## regular Si-Si bond near the SiO₂/Si₀.₇₅Ge₀.₂₅(001) interface with Si₀.₇₅Ge₀.₂₅ strained to Si, 1.6 Å into the Si0.75Ge0.25 from interface 1, total charge 0, reaction: Si-Si + H2 → Si-H + H-Si
r2SCAN+rVV10 results
remark: one path at one site in one model; the reactants have a lower arrangement; not checked against measurements
forward barrier: 1.53 eV
reaction energy (final less initial state): -0.03 eV

## trivalent Si center back-bonded to two Si atoms and one O atom near the Si(001)/HfO₂ interface, 0.4 Å into the Si from interface 1, the upper (001) face of Si against HfO2, total charge +1, reaction: among the atoms of Si-H + H in a bond of the channel, a step that breaks Si-H, Si-O and Si-H and forms Si-Si, Si-H, O-H and Hf-O
HSE06 results
remark: one path at one site in one model; a more direct path may be much lower; not checked against measurements
forward barrier: 2.87 eV
reverse barrier: 2.08 eV

## O-vacancy defect near the interface of an amorphous SiO₂ film on amorphous InGaZnO₄, 0.3 Å into the amorphous SiO2 from interface 1, total charge +2, reaction: H in the O vacancy + H on a nearby anion → the vacancy + H2
r2SCAN results
remark: one path at one site in one model; the H2 is bound to the site; a doubtful saddle; no saddle lies above both ends; not checked against measurements
forward barrier: 1.88 eV
reverse barrier: 0.00 eV

## a Si dangling bond (backed by three Si) near the interface of HfSiO4 on Si(001), 0.6 Å into the Si from interface 1, the upper (001) face of Si against HfSiO4, total charge 0, reaction: Si• + HF → Si-F + H
r2SCAN results
remark: one path at one site in one model; the released atom ends up bonded, not free; more than one step, with one saddle converged; not checked against measurements
forward barrier: 1.24 eV
reverse barrier: 0.49 eV